First-principles data

Ba$_3$Lu$_2$O$_6$ (space group I4/mmm, No. 139) / hybrid DFT (HSE06) / theoretical minimum direct energy gap: 3.87 eV
CdIn$_4$Sb$_4$Se (space group R3m, No. 160) / hybrid DFT (HSE06) / theoretical minimum direct energy gap: 0.24 eV / theoretical E$_g$^SOC: 0.00 eV